Simulation summary

* tetragonal CaB2C2 (I4/mcm): r²SCAN elastic stiffness c33 151.9 GPa, elastic stiffness c44 60.04 GPa, Poisson's ratio from the Hill-averaged bulk and shear moduli 0.209, polycrystalline longitudinal sound velocity 10.20 km s⁻¹, polycrystalline shear wave velocity 6.184 km s⁻¹, Debye temperature from elastic constants 926.0 K
* tetragonal HfMoN (P4/nmm), (101) surface, d_slab = 8.8 Å: HSE (remark: doubtful: it includes the strain energy of another functional's geometry) surface energy γ 3.51 J m-2
* rhombohedral Sr4HgSn2 (R-3m), Sn-site Sb (SbSn), on 1 of 8 sublattice sites: HSE12s (remark: doubtful: the cell isn't fully relaxed) total spin moment m_s of the cell 1 μB, maximum site-projected spin moment 0.064 μB
* Zr3InN2 (P63/mmc), B substituting for N, 1 in 12: HSE substitutional energy 1.83 eV
* trigonal Ba2PdSn6 (P-3m1), (10-10) surface, d_slab = 17.8 Å: r²SCAN+SOC surface energy γ 0.37 J m-2
* thortveitite-type Sc2Ge2O7, (110) surface, d_slab = 5.1 Å: TM electron affinity (EA) 3.26 eV
* Mg2YNi (Cmcm), (010) surface, 9.9 Å film: r²SCAN+rVV10 DOS near E_F (about ±0.2 eV) 0.592 states/eV per atom
* monoclinic Y4AuAsSe2 (P2/m), neutral Au vacancy defect (VAu), 32 atoms/cell: r²SCAN average displacement of first-nearest-neighbor atoms away from the defect site -0.016 angstrom, largest host-atom relaxation distance 0.035 angstrom
* orthorhombic CdZn2STeSe (I212121): HSE E_mix (ref. CdZn2STe2 and CdZn2SSe2, both C222) 10.66 meV per atom
* triclinic U2SiGeO7N (P1), short dopant–dopant distance: GGA-PBEsol total spin moment m_s of the cell 6 μB, maximum site-projected spin moment 1.412 μB, pair interaction energy (negative = attractive) 0.370 eV
* tetragonal Ag9Al2Sn (P4/mmm), Al-site Ga (GaAl), on 1 of 4 sublattice sites: LDA (remark: doubtful: it includes the strain energy of another functional's geometry) substitutional energy 0.33 eV
* Si2Te3, neutral antisite Te on the Si sublattice (TeSi) (4-fold site) in a sheet, 30 atoms/cell: r²SCAN distance between the outermost atomic planes 3.761 angstrom, average displacement of first-nearest-neighbor atoms away from the defect site 0.244 angstrom, largest host-atom relaxation distance 0.494 angstrom
* orthorhombic Ru2Ni (Cmcm): GGA-PBEsol frequency of the lowest Γ-point optical mode (negative values denote imaginary frequencies) 155.8 cm^-1
* tetragonal V5MnFe4 (P4/mmm), (110) surface, d_slab = 8.0 Å: GGA-PBEsol net magnetic moment μ 0.00 μ_B/atom
* hexagonal Ti4CrAlN2 (P-6m2), (11-20) surface, d_slab = 7.3 Å: r²SCAN (remark: doubtful) workfunction 3.27 eV
* tetragonal Mg5Rh4In (P4/mmm), (110) surface, d_slab = 8.8 Å: r²SCAN surface energy γ 1.45 J m-2
* tetragonal Pd20AgAu3 (I4/mmm): PET-OMat-S (machine-learned potential) polycrystalline shear wave velocity 1.736 km s⁻¹, Debye temperature from elastic constants 233.1 K
* Ti2W2CN (I-4m2), (100) surface, 8.4 Å film: r²SCAN DOS near E_F (about ±0.2 eV) 0.692 states/eV per atom
* trigonal Be2Zn4SSe5 (P3m1), neutral antisite Se on the S sublattice (SeS), 48 atoms/cell: HSE average displacement of first-nearest-neighbor atoms away from the defect site 0.079 angstrom, largest host-atom relaxation distance 0.093 angstrom
* rhombohedral Ge6SiC (R3m), (11-20) surface, d_slab = 5.7 Å: GGA-PBEsol computed band gap E_g 0.00 eV
* tetragonal TaRh2Zn (I4/mmm), Zn-site Ga (GaZn), on 1 of 8 sublattice sites: r²SCAN+SOC (remark: doubtful: it includes the strain energy of another functional's geometry) substitutional energy -0.33 eV
* orthorhombic SrMgZn2F8 (Cmmm): r²SCAN enthalpy of formation -3.24 eV per atom
* monoclinic InGa3AlP5 (Cm), (010) surface, d_slab = 7.8 Å: LDA electron affinity (EA) 4.32 eV
* Eu2MgZnAl6 (C222): HSE net magnetic moment μ 1.41 μ_B/atom
* cubic Li2CaGe (Fm-3m), (110) surface, d_slab = 11.6 Å: GGA-PBEsol DOS near E_F (about ±0.2 eV) 0.254 states/eV per atom
* tetragonal TiCoAgAl (P4mm), neutral antisite Al on the Ag sublattice (AlAg), 32 atoms/cell: r²SCAN average displacement of first-nearest-neighbor atoms away from the defect site 0.004 angstrom, largest host-atom relaxation distance 0.068 angstrom
* trigonal Fe7Co2 (P-3m1), (0001) surface, d_slab = 14.6 Å: EAM (force field) surface energy γ 1.98 J m-2
* tetragonal MgScNi (P4/mmm), (110) surface, d_slab = 9.0 Å: r²SCAN surface energy γ 1.22 J m-2
* BaHAt (P4/nmm): r²SCAN a-axis length 4.792 angstrom, unit-cell parameter c 8.098 angstrom
* monoclinic Pd2TeSe2S (P21), (100) surface, d_slab = 12.2 Å: GGA-PBEsol computed band gap E_g 0.00 eV
* trigonal Ti3Fe8Pt (P3m1), neutral Ti vacancy defect (VTi) (next to 12 Fe, 3 Pt and 1 Ti), 36 atoms/cell: r²SCAN+rVV10 (remark: doubtful) DOS near E_F (about ±0.4 eV) 0.682 states/eV per atom, spin polarization ratio near the Fermi energy -36.28 %, total spin moment m_s of the cell 49.98 μB, maximum site-projected spin moment 2.720 μB
* Ti3Ni3GeSi2, (10-10) film, about 10 Å thick (on the ordered crystal's own axes): r²SCAN computed band gap E_g 0.00 eV